compound  space group  system  functional  result
cubic ordered In₀.₇₅Al₀.₂₅As  P4̄3m  Tiᵢ, alloy with ordered site occupancies  hybrid DFT (HSE06)  distance from the Ti atom to its nearest neighbour, As (charge +2) 2.57 Å
zinc-blende gallium arsenide  F4̄3m  Ti_Ga  DD-RSH-CAM  distance from the Ti atom to its nearest neighbour, As (charge +1) 2.45 Å; displacement of the Ti atom from the lattice site (charge +1) 0.11 Å; distance from the Ti atom to its nearest neighbour, As (charge 0) 2.50 Å; displacement of the Ti atom from the lattice site (charge 0) 0.11 Å; distance from the Ti atom to its nearest neighbour, As (charge -1) 2.51 Å; displacement of the Ti atom from the lattice site (charge -1) 0.04 Å